Relaxed structures from a DFT study of interstitial H near the interface of HfO2 on GaN(0001)

They can include metastable forms and reference structures, such as a clean host or a free molecule. Learned potentials proposed many of the starting structures, and made any amorphous part.

A periodic cell (Ga75H5Hf36N75O73, net moment 1 μB), relaxed in r2SCAN:
264
Lattice="11.4785 0 0 -0.4415 11.47 0 0.3635 -0.1144 23.3649" pbc="T T T"
N 6.704 0.448 0.059
N 8.943 2.625 0.074
N 5.766 3.422 0.054
N 2.552 4.012 0.088
N 10.961 4.746 0.131
N 4.884 6.413 0.089
N 1.812 7.053 0.093
N 10.238 7.892 0.083
N 0.971 10.289 0.121
N 0.557 1.611 0.174
N 6.953 8.645 0.153
N 4.039 9.465 0.245
N 7.996 5.661 0.264
N 9.297 10.947 0.297
N 3.642 1.033 0.381
Ga 4.356 4.597 0.71
Ga 0.539 8.455 0.704
Ga 8.798 9.096 0.698
Ga 8.471 0.878 0.783
Ga 10.722 2.938 0.824
Ga 7.538 3.812 0.779
Ga 1.24 5.293 0.777
Ga 9.821 6.126 0.823
Ga 3.516 7.605 0.846
Ga 5.839 10.12 0.783
Ga 5.379 1.673 0.853
Ga 2.216 2.26 0.902
Ga 2.672 10.731 0.911
Ga 6.616 6.869 0.963
Ga -0.382 11.42 0.981
N 8.444 0.789 2.74
N 7.558 3.843 2.744
N 4.424 4.608 2.704
N 1.339 5.354 2.742
N 0.492 8.427 2.698
N 8.852 9.162 2.696
N 5.785 9.999 2.734
N 5.36 1.576 2.786
N 2.245 2.296 2.832
N 10.66 3.032 2.786
N 9.76 6.128 2.771
N 6.646 6.885 2.849
N 3.562 7.665 2.77
N 2.693 10.716 2.827
N 11.074 11.445 2.877
Ga 6.684 0.297 3.41
Ga 3.594 1.04 3.436
Ga 8.883 2.562 3.411
Ga 5.78 3.369 3.393
Ga 2.676 4.099 3.404
Ga 11.071 4.832 3.412
Ga 8.007 5.613 3.433
Ga 4.862 6.367 3.423
Ga 1.779 7.138 3.391
Ga 10.199 7.922 3.377
Ga 7.103 8.701 3.402
Ga 4.036 9.447 3.417
Ga 9.28 10.937 3.41
Ga 0.483 1.777 3.471
Ga 0.933 10.166 3.456
N 5.79 3.337 5.345
N 10.198 7.912 5.347
N 6.683 0.26 5.354
N 3.588 1.024 5.373
N 0.483 1.785 5.407
N 8.884 2.551 5.371
N 2.69 4.093 5.361
N 11.078 4.844 5.373
N 7.998 5.619 5.379
N 4.891 6.383 5.366
N 1.799 7.141 5.353
N 7.112 8.679 5.355
N 4.031 9.431 5.362
N 0.931 10.184 5.396
N 9.307 10.95 5.362
Ga 11.513 -0.006 6.01
Ga 8.444 0.762 6.012
Ga 5.363 1.539 5.974
Ga 2.258 2.301 5.995
Ga 10.644 3.068 6.037
Ga 7.561 3.83 5.998
Ga 4.46 4.599 5.992
Ga 1.362 5.36 6.011
Ga 9.766 6.131 6.013
Ga 6.662 6.898 6.004
Ga 3.564 7.652 6.005
Ga 0.475 8.402 6.025
Ga 8.874 9.174 6.022
Ga 5.794 9.947 6.006
Ga 2.705 10.704 6.003
N 5.374 1.517 7.913
N 2.267 2.294 7.938
N 4.477 4.594 7.936
N 11.522 0.007 7.962
N 8.453 0.745 7.968
N 10.659 3.069 8.01
N 7.574 3.821 7.95
N 1.368 5.356 7.98
N 9.764 6.126 7.978
N 6.662 6.899 7.967
N 3.564 7.649 7.966
N 0.471 8.403 7.984
N 8.878 9.178 7.982
N 5.79 9.935 7.953
N 2.704 10.7 7.95
Ga 3.609 1.025 8.542
Ga 5.796 3.297 8.537
Ga 6.679 0.239 8.589
Ga 0.52 1.774 8.606
Ga 8.882 2.526 8.585
Ga 2.716 4.073 8.553
Ga 11.082 4.868 8.644
Ga 7.99 5.618 8.583
Ga 4.894 6.377 8.597
Ga 1.805 7.141 8.616
Ga 7.113 8.684 8.639
Ga 4.031 9.432 8.597
Ga 0.927 10.203 8.57
Ga 9.339 10.948 8.643
Ga 10.18 7.904 8.652
N 6.69 0.22 10.537
N 3.639 1.028 10.47
N 5.807 3.272 10.464
N 2.758 4.056 10.493
N 7.971 5.605 10.537
N 0.926 10.213 10.509
N 0.56 1.781 10.586
N 8.888 2.499 10.562
N 4.872 6.374 10.568
N 1.789 7.133 10.607
N 10.173 7.899 10.616
N 7.106 8.698 10.596
N 4.021 9.435 10.555
N 9.37 10.948 10.611
N 11.097 4.874 10.662
Ga 7.543 3.801 11.049
Ga 2.366 2.287 11.133
Ga 10.667 3.047 11.083
Ga 4.522 4.547 11.125
Ga 1.459 5.294 11.148
Ga 6.661 6.911 11.142
Ga 0.455 8.464 11.128
Ga 2.698 10.737 11.081
Ga 8.435 0.685 11.163
Ga 5.391 1.512 11.169
Ga 3.559 7.675 11.189
Ga 11.569 -0.005 11.26
Ga 9.695 6.135 11.299
Ga 5.76 9.959 11.27
Ga 8.866 9.178 11.356
O 10.598 2.815 12.942
O 7.511 3.68 12.922
H 8.839 9.268 12.908
O 2.504 11.045 12.868
O 5.379 1.294 12.978
O 2.516 2.405 13.036
O 4.819 4.232 12.953
O 2.082 5.271 12.961
O 6.407 6.903 12.99
O 0.626 8.644 13.006
O 0.331 0.096 13.139
O 8.311 0.614 13.09
O 9.235 6.234 13.076
O 3.389 7.881 13.085
O 5.622 9.948 13.134
Hf 8.81 2.475 13.896
Hf 1.547 7.058 13.883
Hf 0.707 1.944 13.984
Hf 6.461 5.11 14.087
Hf 3.926 0.832 14.171
Hf 5.139 8.041 14.176
Hf 3.366 4.353 14.343
Hf 1.232 10.21 14.328
O 4.717 6.036 14.628
Hf 6.878 11.092 14.604
O 11.454 5.983 14.674
O 6.825 9.007 14.947
Hf 9.446 6.181 15.003
O 8.945 4.104 15.063
O 1.886 0.818 15.161
O 1.498 3.413 15.223
O 3.087 10.445 15.167
O 10.466 1.854 15.379
O 2.429 5.932 15.431
O 7.741 1.695 15.498
O 3.997 2.536 15.467
O 1.448 8.284 15.484
O 5.569 0.38 15.554
O 7.452 6.329 15.57
O 6.051 4.098 15.786
O -0.15 10.171 15.789
O 8.554 10.728 15.856
O 4.305 8.371 16.118
O 9.722 7.943 16.211
Hf 0.719 4.964 16.322
Hf 7.856 8.837 16.608
Hf 10.717 0.185 16.665
Hf 6.025 2.215 16.696
O 10.024 5.26 16.839
Hf 4.2 10.381 16.848
Hf 9.395 3.146 16.904
Hf 2.532 2.218 17.048
Hf 3.016 7.115 17.018
O 6.251 10.137 17.124
Hf 0.022 8.595 17.151
O 4.685 5.868 17.326
O 2.461 4.373 17.365
Hf 6.714 5.444 17.412
O 0.849 1.212 17.547
O 0.746 6.597 17.546
O 7.56 3.423 17.581
O 11.413 3.633 17.64
O 3.547 0.497 17.71
O 6.959 7.488 17.879
O 2.099 8.902 17.86
O 9.814 1.433 18.041
O 4.435 2.803 18.111
O 10.7 10.205 18.192
O 6.134 0.895 18.348
O 8.264 9.568 18.622
Hf 3.868 4.704 18.795
O 8.465 5.753 18.774
Hf 10.452 5.588 18.851
O 4.446 9.856 18.852
O 3.146 6.745 19.12
O 10.367 7.636 19.109
Hf 6.426 10.534 19.133
Hf 11.537 2.258 19.194
O 5.901 4.808 19.238
O 2.126 2.73 19.311
Hf 4.341 1.065 19.617
O 10.071 3.707 19.636
Hf 8.059 7.576 19.616
Hf 2.884 8.932 19.713
Hf 9.694 10.465 19.938
O 11.409 0.575 20.337
O 6.505 8.844 20.35
O 8.391 0.129 20.407
O 2.396 10.728 20.381
O 5.744 -0.007 20.743
O 5.556 2.446 20.691
O 1.379 5.14 20.709
O 1.374 7.895 20.809
O 3.924 4.687 20.942
O 9.072 8.753 21.009
Hf 6.18 4.32 21.146
O 10.084 5.896 21.053
O 7.004 6.384 21.123
O 7.949 3.355 21.244
O 4.047 8.012 21.215
O 11.223 9.855 21.216
O 2.963 1.493 21.322
O 11.686 2.875 21.288
Hf 10.868 7.826 21.306
Hf 2.153 3.356 21.414
Hf 2.676 6.442 21.383
Hf 7.125 1.288 21.465
Hf 1.452 -0.037 21.622
Hf 9.999 3.922 21.672
Hf 5.953 7.854 21.945
H 8.265 5.773 22.634
H 4.161 9.475 22.623
H 3.937 0.99 22.724
H 9.758 10.858 22.65

A periodic cell (Ga75H5Hf36N75O73, net moment 1 μB), relaxed in r2SCAN:
264
Lattice="11.4785 0 0 -0.4415 11.47 0 0.3635 -0.1144 23.3649" pbc="T T T"
N 6.721 0.494 0.059
N 0.604 1.733 0.13
N 8.93 2.689 0.08
N 5.75 3.501 0.05
N 2.558 4.091 0.142
N 4.847 6.498 0.142
N 10.246 7.947 0.093
N 0.973 10.351 0.117
N 10.933 4.806 0.155
N 1.81 7.222 0.236
N 6.993 8.708 0.18
N 4.152 9.451 0.181
N 3.654 1.082 0.322
N 7.986 5.715 0.26
N 9.331 11.022 0.291
Ga 4.356 4.681 0.734
Ga 8.806 9.162 0.7
Ga 8.477 0.934 0.785
Ga 5.389 1.729 0.824
Ga 10.704 3.008 0.827
Ga 7.524 3.872 0.784
Ga 1.215 5.356 0.761
Ga 9.801 6.189 0.838
Ga 0.435 8.607 0.839
Ga 5.833 10.157 0.828
Ga 2.788 10.699 0.761
Ga 2.262 2.311 0.929
Ga 3.572 7.749 0.931
Ga 0.099 0.06 0.96
Ga 6.623 6.937 0.954
N 8.46 0.84 2.74
N 7.561 3.891 2.748
N 4.434 4.66 2.723
N 1.342 5.425 2.729
N 8.87 9.218 2.704
N 2.718 10.753 2.747
N 5.371 1.621 2.764
N 2.262 2.342 2.843
N 10.67 3.084 2.788
N 9.757 6.184 2.784
N 6.653 6.935 2.85
N 3.562 7.711 2.838
N 0.478 8.494 2.771
N 5.812 10.051 2.779
N 0.057 0.044 2.856
Ga 6.7 0.35 3.415
Ga 3.611 1.061 3.408
Ga 8.891 2.612 3.411
Ga 5.782 3.409 3.393
Ga 2.681 4.157 3.399
Ga 11.075 4.888 3.41
Ga 8.003 5.66 3.439
Ga 4.877 6.415 3.442
Ga 1.78 7.191 3.421
Ga 10.185 7.972 3.415
Ga 7.121 8.747 3.411
Ga 4.047 9.508 3.419
Ga 0.97 10.248 3.446
Ga 9.302 10.99 3.404
Ga 0.494 1.835 3.475
N 5.797 3.367 5.345
N 6.697 0.297 5.358
N 3.599 1.05 5.355
N 0.492 1.821 5.407
N 8.894 2.586 5.371
N 2.694 4.13 5.357
N 11.085 4.879 5.373
N 8.003 5.651 5.386
N 4.904 6.416 5.381
N 1.803 7.173 5.374
N 10.2 7.945 5.371
N 7.125 8.709 5.365
N 4.04 9.468 5.368
N 0.945 10.227 5.389
N 9.322 10.984 5.359
Ga 11.525 0.028 6.009
Ga 8.458 0.794 6.009
Ga 5.37 1.568 5.969
Ga 2.272 2.33 5.982
Ga 10.652 3.103 6.037
Ga 7.566 3.86 5.998
Ga 4.467 4.63 5.991
Ga 1.367 5.39 6.019
Ga 9.771 6.16 6.023
Ga 6.672 6.93 6.016
Ga 3.574 7.687 6.009
Ga 0.482 8.441 6.025
Ga 8.88 9.21 6.033
Ga 5.804 9.979 6.003
Ga 2.717 10.736 6.005
N 5.383 1.531 7.908
N 2.277 2.307 7.929
N 7.58 3.836 7.95
N 4.483 4.611 7.934
N 2.712 10.711 7.949
N 11.53 0.021 7.96
N 8.464 0.761 7.964
N 10.667 3.086 8.012
N 1.375 5.37 7.985
N 9.771 6.14 7.986
N 6.671 6.914 7.978
N 3.573 7.663 7.97
N 0.477 8.417 7.984
N 8.884 9.195 7.991
N 5.8 9.947 7.952
Ga 3.618 1.035 8.53
Ga 5.801 3.313 8.529
Ga 2.726 4.085 8.55
Ga 6.69 0.25 8.58
Ga 0.53 1.787 8.599
Ga 8.888 2.54 8.582
Ga 11.089 4.883 8.649
Ga 7.996 5.63 8.589
Ga 4.901 6.389 8.601
Ga 1.813 7.155 8.615
Ga 7.12 8.697 8.647
Ga 4.043 9.443 8.596
Ga 0.934 10.213 8.564
Ga 9.347 10.963 8.643
Ga 10.186 7.919 8.657
N 6.702 0.213 10.527
N 3.649 1.017 10.454
N 5.811 3.276 10.456
N 2.769 4.05 10.489
N 7.976 5.603 10.541
N 0.932 10.201 10.501
N 0.566 1.774 10.585
N 8.892 2.496 10.561
N 4.878 6.372 10.574
N 1.797 7.129 10.606
N 10.177 7.899 10.624
N 7.112 8.693 10.606
N 4.033 9.43 10.556
N 9.374 10.947 10.611
N 11.103 4.875 10.669
Ga 7.546 3.799 11.045
Ga 5.403 1.51 11.136
Ga 2.38 2.277 11.114
Ga 10.672 3.046 11.068
Ga 4.528 4.545 11.134
Ga 1.472 5.287 11.146
Ga 0.464 8.453 11.13
Ga 2.704 10.727 11.06
Ga 11.577 -0.022 11.244
Ga 8.439 0.681 11.164
Ga 6.667 6.905 11.153
Ga 3.564 7.671 11.192
Ga 9.697 6.135 11.307
Ga 5.768 9.956 11.276
Ga 8.871 9.178 11.361
O 5.412 1.27 12.939
O 10.596 2.792 12.927
O 7.502 3.648 12.913
H 8.834 9.278 12.915
O 2.514 10.986 12.855
O 2.544 2.324 13.003
O 4.832 4.217 12.962
O 2.117 5.246 12.952
O 6.405 6.864 13.003
O 0.631 8.605 13.012
O 0.344 0.027 13.127
O 8.316 0.586 13.1
O 9.208 6.233 13.08
O 3.389 7.856 13.091
O 5.649 9.92 13.143
Hf 0.704 1.885 13.92
Hf 8.815 2.447 13.879
Hf 1.542 7.007 13.881
Hf 3.977 0.766 14.11
Hf 6.473 5.075 14.103
Hf 5.128 7.992 14.188
Hf 1.25 10.151 14.331
Hf 3.377 4.304 14.357
Hf 6.922 11.005 14.613
O 11.435 5.941 14.651
O 4.728 6.009 14.651
O 8.896 4.093 15.034
Hf 9.432 6.165 15.006
O 6.815 8.943 14.97
O 1.473 3.384 15.076
O 3.117 10.396 15.15
O 1.911 0.792 15.157
O 10.471 1.792 15.334
O 4.036 2.447 15.403
O 2.42 5.877 15.423
O 5.621 0.32 15.533
O 7.785 1.692 15.542
O 1.461 8.239 15.49
O 7.438 6.332 15.634
O 6.013 4.062 15.797
O -0.116 10.148 15.8
O 8.556 10.644 15.88
O 4.283 8.306 16.148
O 9.716 7.895 16.248
Hf 0.693 4.856 16.267
Hf 10.688 0.139 16.656
Hf 6.057 2.159 16.683
Hf 7.805 8.701 16.665
O 9.99 5.221 16.813
Hf 4.234 10.318 16.83
Hf 2.533 2.02 16.887
Hf 9.344 3.089 16.873
Hf 2.979 7.035 17.016
O 6.263 10.074 17.135
O 2.471 4.125 17.191
Hf 0.027 8.544 17.169
O 4.57 5.765 17.347
Hf 6.624 5.419 17.444
O 11.349 3.523 17.523
O 0.766 6.485 17.477
O 0.867 1.174 17.593
O 7.527 3.41 17.598
O 3.527 0.362 17.692
O 2.069 8.783 17.924
O 9.786 1.404 18.012
O 6.803 7.457 17.97
O 4.35 2.61 18.122
O 10.678 10.177 18.168
O 6.155 0.843 18.33
O 8.25 9.467 18.645
O 8.41 5.813 18.738
Hf 3.754 4.447 18.752
Hf 10.382 5.643 18.776
O 4.432 9.852 18.868
O 2.98 6.483 19.143
O 10.618 7.647 19.09
Hf 6.45 10.485 19.137
Hf 11.524 2.306 19.184
O 5.808 4.698 19.22
O 1.928 3.157 19.451
Hf 4.38 0.932 19.625
O 10.082 3.785 19.592
Hf 7.892 7.518 19.778
Hf 2.84 8.97 19.76
Hf 9.707 10.419 19.912
O 11.435 0.556 20.278
O 8.418 0.096 20.38
O 6.474 8.882 20.443
O 2.424 10.759 20.384
O 5.792 -0.063 20.748
O 5.559 2.368 20.712
O 3.861 4.533 20.915
O 1.446 7.9 20.927
O 9.936 5.962 21.007
O 9.1 8.695 20.966
Hf 6.139 4.286 21.141
Hf 2.816 6.287 21.137
O 4.02 7.965 21.1
O 2.88 1.535 21.177
O 7.934 3.358 21.212
O 1.223 5.212 21.161
O 6.81 6.397 21.173
O 11.239 9.834 21.188
O 11.514 2.819 21.308
Hf 10.91 7.787 21.285
Hf 7.156 1.258 21.447
Hf 1.434 -0.026 21.594
Hf 1.969 3.33 21.564
Hf 9.937 3.981 21.649
Hf 5.763 8.054 22.09
H 8.235 5.83 22.633
H 9.764 10.932 22.64
H 3.959 1.076 22.671
H 1.997 7.577 22.7

A periodic cell (Ga75H5Hf36N75O73, charge +1), relaxed in HSE06:
264
Lattice="11.4785 0 0 -0.4415 11.47 0 0.3635 -0.1144 23.3649" pbc="T T T"
N 6.733 0.5 0.064
N 0.637 1.798 0.149
N 8.955 2.735 0.09
N 5.774 3.507 0.107
N 10.281 7.953 0.071
N 1.012 10.355 0.085
N 2.607 4.099 0.21
N 4.889 6.497 0.189
N 7.034 8.715 0.197
N 4.185 9.439 0.205
N 3.676 1.093 0.326
N 11.08 4.905 0.341
N 8.031 5.725 0.283
N 1.892 7.138 0.262
N 9.366 11.052 0.276
Ga 0.567 8.527 0.713
Ga 8.859 9.183 0.688
Ga 2.822 10.702 0.749
Ga 8.498 0.954 0.767
Ga 5.409 1.734 0.847
Ga 10.736 3.023 0.808
Ga 7.541 3.892 0.814
Ga 4.404 4.682 0.795
Ga 5.865 10.152 0.839
Ga 0.148 0.078 0.919
Ga 9.813 6.259 0.876
Ga 2.301 2.324 0.961
Ga 1.404 5.397 0.989
Ga 6.659 6.952 0.972
Ga 3.596 7.742 0.971
N 8.492 0.855 2.728
N 0.532 8.487 2.717
N 8.912 9.228 2.697
N 2.755 10.757 2.741
N 0.095 0.057 2.825
N 5.401 1.624 2.783
N 10.7 3.11 2.774
N 7.594 3.902 2.771
N 4.472 4.667 2.775
N 9.795 6.193 2.807
N 5.852 10.059 2.789
N 2.301 2.346 2.874
N 1.399 5.415 2.891
N 6.692 6.944 2.866
N 3.609 7.721 2.878
Ga 6.738 0.358 3.416
Ga 3.641 1.055 3.419
Ga 8.927 2.621 3.409
Ga 5.82 3.409 3.414
Ga 10.245 7.993 3.397
Ga 7.164 8.757 3.41
Ga 4.086 9.52 3.425
Ga 0.997 10.243 3.408
Ga 9.342 11.004 3.382
Ga 0.521 1.843 3.464
Ga 2.739 4.138 3.474
Ga 11.1 4.892 3.454
Ga 8.037 5.672 3.456
Ga 4.92 6.426 3.469
Ga 1.824 7.224 3.456
N 9.349 10.993 5.341
N 6.727 0.305 5.357
N 3.627 1.051 5.363
N 0.514 1.83 5.399
N 8.924 2.591 5.367
N 5.829 3.369 5.361
N 2.732 4.126 5.41
N 11.106 4.883 5.401
N 8.032 5.657 5.396
N 4.936 6.421 5.403
N 1.834 7.189 5.402
N 10.233 7.954 5.36
N 7.156 8.716 5.364
N 4.071 9.478 5.373
N 0.97 10.233 5.365
Ga 11.552 0.033 5.992
Ga 8.487 0.799 6.003
Ga 5.397 1.569 5.975
Ga 2.295 2.323 5.992
Ga 10.677 3.102 6.045
Ga 7.599 3.863 6.002
Ga 4.506 4.635 6.012
Ga 1.395 5.399 6.027
Ga 9.796 6.174 6.027
Ga 6.704 6.94 6.022
Ga 3.607 7.699 6.017
Ga 0.508 8.457 6.025
Ga 8.911 9.221 6.021
Ga 5.835 9.987 6.002
Ga 2.739 10.737 5.999
N 11.548 0.026 7.944
N 5.403 1.532 7.91
N 2.292 2.304 7.931
N 7.605 3.838 7.949
N 4.51 4.613 7.946
N 5.822 9.952 7.949
N 2.73 10.714 7.942
N 8.483 0.765 7.956
N 10.684 3.086 8.013
N 1.393 5.373 7.987
N 9.789 6.146 7.983
N 6.695 6.919 7.977
N 3.596 7.669 7.971
N 0.496 8.426 7.977
N 8.905 9.201 7.977
Ga 3.635 1.037 8.528
Ga 5.827 3.312 8.531
Ga 2.745 4.084 8.538
Ga 6.711 0.253 8.581
Ga 0.545 1.787 8.596
Ga 8.905 2.539 8.585
Ga 11.104 4.885 8.641
Ga 8.015 5.632 8.588
Ga 4.924 6.397 8.599
Ga 1.832 7.162 8.602
Ga 10.205 7.925 8.645
Ga 7.141 8.702 8.642
Ga 4.063 9.449 8.594
Ga 0.952 10.222 8.555
Ga 9.365 10.969 8.634
N 3.655 1.024 10.447
N 6.713 0.215 10.524
N 5.829 3.275 10.452
N 2.777 4.05 10.47
N 7.986 5.601 10.533
N 4.042 9.434 10.548
N 0.943 10.209 10.485
N 0.573 1.779 10.574
N 8.9 2.496 10.556
N 4.889 6.376 10.561
N 1.806 7.132 10.581
N 10.192 7.9 10.602
N 7.124 8.693 10.596
N 9.384 10.954 10.598
N 11.109 4.872 10.65
Ga 5.409 1.511 11.133
Ga 2.384 2.282 11.108
Ga 10.678 3.044 11.069
Ga 7.56 3.799 11.054
Ga 4.537 4.546 11.104
Ga 1.477 5.29 11.106
Ga 6.678 6.905 11.148
Ga 0.477 8.46 11.105
Ga 2.714 10.733 11.053
Ga 11.587 -0.016 11.232
Ga 8.448 0.68 11.17
Ga 3.57 7.671 11.179
Ga 9.706 6.138 11.29
Ga 8.887 9.178 11.34
Ga 5.78 9.957 11.272
O 2.494 11.007 12.839
O 5.382 1.267 12.928
O 10.589 2.77 12.92
O 7.515 3.65 12.922
O 4.806 4.205 12.927
O 2.064 5.239 12.918
H 8.865 9.271 12.897
O 2.513 2.36 13.001
O 6.404 6.848 12.99
O 0.636 8.596 12.979
O 0.337 0.03 13.111
O 8.302 0.583 13.105
O 9.243 6.23 13.06
O 3.386 7.836 13.066
O 5.649 9.91 13.136
Hf 0.689 1.876 13.932
Hf 8.815 2.437 13.9
Hf 1.521 6.997 13.87
Hf 3.958 0.766 14.112
Hf 6.426 5.058 14.089
Hf 5.125 7.987 14.168
Hf 3.33 4.292 14.296
Hf 1.239 10.149 14.307
O 4.696 5.99 14.614
Hf 6.904 11.005 14.627
O 11.42 5.936 14.651
Hf 9.41 6.153 14.991
O 6.826 8.938 14.955
O 1.901 0.783 15.147
O 1.469 3.353 15.126
O 8.948 4.058 15.057
O 3.104 10.388 15.113
O 10.473 1.776 15.342
O 4.018 2.461 15.398
O 2.397 5.84 15.389
O 1.445 8.236 15.448
O 5.59 0.328 15.52
O 7.765 1.685 15.56
O 7.414 6.267 15.597
O 6 4.039 15.784
O -0.109 10.141 15.799
O 8.566 10.651 15.877
O 4.28 8.294 16.097
O 9.694 7.893 16.223
Hf 0.669 4.862 16.272
Hf 7.818 8.737 16.649
Hf 10.705 0.132 16.656
Hf 6.01 2.156 16.685
O 9.948 5.245 16.82
Hf 4.197 10.293 16.807
Hf 2.538 2.08 16.878
Hf 9.304 3.073 16.913
Hf 2.967 7.019 16.982
Hf 0.033 8.526 17.139
O 6.251 10.114 17.088
O 2.401 4.161 17.259
O 4.554 5.732 17.324
Hf 6.573 5.397 17.422
O 0.77 6.511 17.414
O 0.875 1.226 17.622
O 7.479 3.403 17.601
O 11.298 3.593 17.607
O 3.532 0.375 17.653
O 2.067 8.8 17.849
O 6.815 7.443 17.917
O 9.792 1.375 18.008
O 4.258 2.653 18.162
O 10.646 10.144 18.166
O 6.112 0.858 18.351
O 8.206 9.466 18.641
Hf 3.656 4.575 18.835
Hf 10.322 5.561 18.777
O 8.369 5.776 18.796
O 4.44 9.742 18.803
O 2.982 6.587 19.085
O 10.629 7.54 19.098
Hf 6.393 10.474 19.107
Hf 11.502 2.288 19.206
O 5.744 4.708 19.241
O 1.865 3.246 19.543
O 9.893 3.639 19.526
Hf 4.309 0.943 19.585
Hf 7.821 7.515 19.745
Hf 2.883 8.775 19.688
Hf 9.666 10.404 19.904
O 11.403 0.546 20.312
O 2.431 10.629 20.299
O 8.357 0.072 20.382
O 6.448 8.882 20.449
O 5.707 -0.091 20.705
O 5.421 2.358 20.77
O 1.451 7.869 20.945
O 9.09 8.627 20.915
O 3.822 4.643 21.009
O 2.802 1.467 21.127
Hf 5.983 4.29 21.147
O 10.002 5.811 21.057
O 4.056 7.866 21.114
O 11.209 9.772 21.132
O 7.784 3.245 21.187
O 6.808 6.385 21.195
Hf 10.91 7.732 21.232
O 11.437 2.905 21.332
Hf 7.044 1.207 21.422
O 1.22 5.215 21.371
Hf 9.696 3.85 21.514
Hf 1.046 11.305 21.498
Hf 1.949 3.301 21.594
Hf 2.721 6.407 21.626
Hf 5.783 8.038 22.103
H 9.798 10.967 22.628
H 3.973 1.089 22.679
H 0.218 4.986 22.723
H 8.271 5.848 22.661
